DFT results

DFT (PBEsol) run on tetragonal Sc3Al2N5(1 1 0) (I4/mmm), 8.7 Å slab finished: E_vac − E_CBM = 2.82 eV